First-principles data

CH3C(O)CHCHCHC_ads on ruthenium (0001) by rev-vdW-DF2 (remark: this method missed its lab check) → E_f [CH4(g)/H2O(g)/H2(g) reference] 4.53 eV
(O2)_i in a-InGaZnO4, at a site beside a void where it rests at charge 0 as a triplet O2 molecule, with O bonded to no metal, and O bonded to no metal, Fermi level at the conduction band minimum, against O2 gas by r²SCAN (remark: a learned potential made the glass; not checked against measurements, and a related check on crystals missed; without dispersion; one site in one model) → energy required to form the defect in charge state -1 0.05 eV, energy required to form the defect in charge state -2 -0.05 eV
adsorbed Mo(CO)(NO) on Mo(321) by r2SCAN+rVV10//rev-vdW-DF2 (remark: the same calculation in rev-vdW-DF2 missed its lab check; some starts fell apart, so it may be short-lived) → energy of formation from Mo(s), CH4(g), H2O(g), NH3(g) and H2(g) 1.25 eV